Calculated properties

| formula | case | theory | remark | result |
|---|---|---|---|---|
| adsorbed Si$_2$H$_6$ on the silicon-terminated (111) surface of CoSi$_2$ already bearing 1.8 PF$_3$ per square nanometer | lateral cell area: 1.12 nm² | rev-vdW-DF2 | - | maximum Si-H bond length within the adsorbate 1.50 Å; r(Si–Si) within the adsorbate 2.35 Å |
| SiH$_2$OH on Si-terminated h-MoSi$_2$(10$\bar{1}$1) | - | rev-vdW-DF2 | the surface itself rearranges; some starts fell apart, so it may be short-lived | maximum Si-H bond length within the adsorbate 1.67 Å |
| SiH$_2$OCH(CH$_3$)$_2$ adsorbed on C49 TiSi$_2$(021) with Si termination (a < c < b setting) | - | rev-vdW-DF2 | - | maximum Si-H bond length within the adsorbate 1.57 Å |
| SiH$_4$ adsorbed on O-precovered Ru(0001) with 11.8 O atoms per nm² | lateral cell area: 1.02 nm² | rev-vdW-DF2 | it may split as it lands | maximum Si-H bond length within the adsorbate 1.50 Å |